Simulation summary

PET-MAD-S 1.6 (machine-learned potential) run on BeGeAs2 [No. 160] finished: formation energy = -0.2 eV/atom
PET-OMAD-S (machine-learned potential) run on w-BN finished: formation energy = -1.4 eV/atom; vs expt.: formation enthalpy -262 kJ/mol (w-BN (wurtzitic), 298 K, derived from measured w-BN to h-BN transformation enthalpy, differential scanning calorimetry)
PET-MAD-S 1.6 (machine-learned potential) run on Pd6Pt2GeSi7 [No. 6] finished: formation energy = -0.5 eV/atom
r2SCAN meta-GGA run on strontium zirconium ruthenium oxide (Sr2ZrRuO6) [No. 12] (remark: doubtful: it includes the strain energy of another functional's geometry) finished: formation energy = -2.8 eV/atom
r2SCAN meta-GGA run on rock-salt CsI (remark: doubtful: it includes the strain energy of another functional's geometry) finished: formation energy = -1.9 eV/atom; vs expt.: CsI (Pm-3m): formation enthalpy -337 kJ/mol (298 K)
GGA-PBEsol run on magnesium zinc cadmium oxide (Mg2ZnCd5O8) [No. 8] finished: formation energy = -1.5 eV/atom
MACE-MPA-0 (machine-learned potential) run on Ga2CO [No. 160] finished: formation energy = -0.5 eV/atom
r2SCAN meta-GGA run on YThNi4B4C2 [Cmmm] finished: formation energy = -0.6 eV/atom
WC run on Li2BaGa2 intermetallic [No. 139] (remark: doubtful: it includes the strain energy of another functional's geometry) finished: formation energy = -0.3 eV/atom
vdW-DF-C09 run on tin carbide (SnC) [No. 186] (remark: doubtful: it includes the strain energy of another functional's geometry) finished: formation energy = 0.8 eV/atom
GGA-PBE run on yttrium lutetium chloride (YLuCl6) [No. 5] (remark: doubtful: it includes the strain energy of another functional's geometry) finished: formation energy = -2.4 eV/atom
MACE-MPA-0 (machine-learned potential) run on CuPt-ordered InGaAs2 [R3m] finished: formation energy = -0.3 eV/atom